Computed values

formula  case  method  remark  energy of the transition state less that on the clean surface, both relative to the gas [eV]
the reaction BH3* → BH2* + H* on Mo(321) precovered with 3.0 (CH3)3CN per nm²  1.67 nm² cell  rev-vdW-DF2  this method missed its lab check on clean surfaces' barriers; the layer has a lower arrangement that the search missed; counts from the reactant's rearranged layer; the search may have missed a lower arrangement of the layer; the clean surface's cell may differ in width  -0.26
reaction Co(acac)3* → Co(CH3C(O)CHC(CH2)O)(acac)2* + H* on Si-terminated CoSi2(111) precovered with 4.0 I per nm²  1.49 nm² cell, acac: acetylacetonate  RPBE//rev-vdW-DF2  it binds differently on the clean surface  -0.02
dissociation of adsorbed (CH3)2NNH2 to adsorbed N(CH3)2 and NH2 on the Ir(111) surface with NH preadsorbed at a coverage of 7.8 nm⁻²  in-plane cell area 1.03 nm²  rev-vdW-DF2  this method missed its lab check on clean surfaces' barriers; the layer has a lower arrangement that the search missed; it binds differently on the clean surface  1.59
reaction Ru(cymene)(tmm)* → Ru(cyclo[C(CH(CH3)2)CHCHC(CH2)CHCH])(tmm)* + H* on Ru(0001) precovered with 7.5 O per nm²  1.59 nm² cell, cymene: p-cymene, tmm: trimethylenemethane  RPBE//rev-vdW-DF2  the barrier may be too high, as the path starts above the reactants' lowest state  0.69
reaction Rh(hfac)(CO)2* → Rh(CF3C(O)CC(CF3)O)(CO)2* + H* on Rh(211) precovered with 10.1 H per nm²  1.78 nm² cell, hfac: hexafluoroacetylacetonate  optB88-vdW//rev-vdW-DF2  the same calculation in rev-vdW-DF2 missed its lab check on clean surfaces' barriers; the barrier may be far too high, as the path may not begin at the reactant's lowest pose; it binds differently on the clean surface  1.00
surface reaction SiHCl3* → SiCl3* + H* on the (100) face of δ-Ni2Si (lattice axes ordered b < a < c) with Ni termination and 22.9 preadsorbed Ni per nm²  in-plane cell area 1.05 nm²  rev-vdW-DF2  this method missed its lab check on clean surfaces' barriers; the saddle is mainly another motion than the bond's breaking; it binds differently on the clean surface  0.56